Simulation summary

compound  space group  system  functional  result
In2Sc3Se6  -  slab cut parallel to the (010) plane, about 12 Å thick (on the ordered crystal's own axes), with Al for the outermost In  HSE06 hybrid DFT  mean density of states in a window of roughly ±0.2 eV centred on EF 0.254 states/eV per atom
Br6Ca2Mn  P-31m, no. 162  neutral interstitial argon, 27-atom cell  r2SCAN+rVV10  total magnetization of the cell 15 μ_B; highest spin moment of any atom 4.571 μ_B
beta-HNSr  -  -  DFT (PBEsol)  mean atomic volume 13.5 Å3/atom
rhombohedral bismuth ferrite  -  copper-on-iron substitution, 1 in 8  r2SCAN meta-GGA  total magnetization of the cell 3 μ_B; highest spin moment of any atom 3.877 μ_B